Simulation summary

HSE06 on r2SCAN geometries predicts that an In atom (neighbours O at 2.07, 2.10, 2.11, 2.16 and 2.17 Å; nearest metal Zn at 3.01 Å; 4.92 Å from the defect) at an O vacancy (charge +1; the missing O was bonded to 2 In and 1 Ga; nearest metals Ga at 1.7 Å, In at 1.9 Å, In at 2.4 Å, Zn at 3.2 Å and Zn at 3.3 Å) in amorphous InGaZnO4 (cooled at 3 K/ps) (remark: a learned potential made the glass; this form is never the stable one in HSE06) has a net s spin on the atom (in its PAW sphere) of 0.002 electrons, a net p spin on the atom (in its PAW sphere) of 0.003 electrons and a net d spin on the atom (in its PAW sphere) of 0.002 electrons.